We ran PBE on ordered GaSb₀.₇₅As₀.₂₅ (P-43m, No. 215) and found that its density of electronic states g(E) within roughly 0.4 eV on either side of the Fermi level is 0.033 states/eV per atom.
We ran PBE on the BiSb (11-20) surface (R3m, No. 160) (11.2 Å slab) and found that its nearest-neighbor distance averaged over all atoms is 2.931 Å, its slab thickness between the outermost nuclei is 8.684 Å and its min. internuclear distance is 2.832 Å.